Computed values

vacancy-ordered double perovskite cesium hafnium iodide by hybrid DFT (HSE06) → computed band-gap energy 3.1 eV